DFT results

CuSbF₆ (P3m1, trigonal) | GGA-PBEsol (remark: doubtful) | total-energy difference E − E(ordered R3̄): 46.07 meV/atom
AuNiF6 (P-3) | r2SCAN meta-GGA (remark: doubtful) | total-energy difference E − E(ordered R3̄): 6.771 meV/atom
CdSnBr₆ (P3̄, trigonal) | HSE03 (remark: doubtful: it includes the strain energy of another functional's geometry) | total-energy difference E − E(ordered R3̄): -11.67 meV/atom
MgTiCl₆ (P3̄, trigonal) | GGA-PBEsol | total-energy difference E − E(ordered R3̄): -30.30 meV/atom